Computed values

Q: What does PBE give for the (010) surface of W3GeSi5 (space group Fmm2) (6.9 Å film)?
A: The work function Φ is 4.35 eV.

Q: What does rev-vdW-DF2 give for a two-dimensional (2D) nanosheet of Sc$_2$Ge$_2$S$_5$ (space group P$\bar{3}$m1, no. 164) (2 layers)?
A: The cleavage energy is 0.29 J/m^2.